Q: What does HSE06 on r2SCAN geometries give for an O atom (bonded to 3 In and 1 Ga; to 2 In and 1 Ga without the defect; 3.63 Å from the defect) at interstitial H (charge -1; as a hydroxyl; nearest metals Ga at 2.4 Å, In at 2.6 Å, In at 2.7 Å, In at 2.8 Å and In at 3.2 Å) in amorphous In-Ga-Zn-O (In:Ga:Zn = 4:1:1) (remark: such values missed their lab check; a learned potential made the glass; metals trap two of the electrons, and in HSE06 such forms are almost never as stable as charge +1; includes a lasting rearrangement of the glass; the sign means little, as η is near 1)?
A: The quadrupole coupling C_Q of ¹⁷O is -3.66 MHz.

Q: What does r2SCAN with semicore states give for an O atom (bonded to 2 In, 1 Ga and 1 Zn at 1.92 to 2.37 Å) in amorphous In-Ga-Zn-O (In:Ga:Zn = 3:1:2) (melt-quench model no. 5, without defects) (remark: such values missed their lab check; a learned potential made the glass)?
A: The quadrupole coupling C_Q of ¹⁷O is 2.33 MHz.